Simulation summary

Compound	Space group	Case	Theory	Remark	Result	observed
aluminium niobate	Pnc2	-	PBEsol	doubtful	average electron effective mass 3.16 m0	-
rock-salt tin(II) selenide	Fm-3m	(001) slab, film 12.0 angstroms in thickness	PBE	-	avg. NN distance r_NN 2.767 Å; separation of the film's two opposite outermost atomic planes 9.032 Å; min. internuclear distance 2.762 Å	-
PbSnBr4	C2/m	sheet, 2 layers	WC	-	CBM depth below vacuum 4.33 eV	-
211 MAX phase vanadium aluminium carbide	-	(11-20) slab, film 5.8 angstroms in thickness	PBEsol	-	near-Fermi-level density of states (DOS, window half-width ≈ 0.2 eV) 0.598 states/eV per atom	-
LiFeP	P4/nmm	(100) slab, film 7.3 angstroms in thickness	PBE	doubtful	surface energy 1.66 J/m2	-
WMoN2	P3m1	-	AM05	-	computed electronic band gap 0.00 eV	-
tungsten disulphide	P63/mmc	-	HSE06@PBE	-	computed electronic band gap 1.34 eV	band gap = 1.3 eV (single crystal, p-type)
ZrTiSe2S2	Cmmm	-	PBE	-	near-Fermi-level density of states (DOS, window half-width ≈ 0.4 eV) 0.214 states/eV per atom	-
PbZnS2	P63mc	-	PBEsol0	-	computed largest gap near E_F 2.075 eV; computed HOMO-LUMO energy gap ΔE_HL 2.075 eV	-
epsilon-dititanium nitride	-	-	PBEsol	-	near-Fermi-level density of states (DOS, window half-width ≈ 0.2 eV) 0.501 states/eV per atom	-
Ga2SbBi	R3m	-	LDA	doubtful	near-Fermi-level density of states (DOS, window half-width ≈ 0.4 eV) 0.092 states/eV per atom	-
wurtzite aluminium antimonide	P63mc	(10-10) slab, film 15.0 angstroms in thickness	PET-OMAD-S (machine-learned potential)	-	surface energy 0.54 J/m2	-